First-principles data

When Al3Ni2U (space group P6/mmm, no. 191) is calculated with r2SCAN, the mean interband ε2 from 800 to 2500 nm is 39. We ran r2SCAN on PtErSi (space group Pnma, no. 62) and found that its mean interband ε2 from 800 to 2500 nm is 21.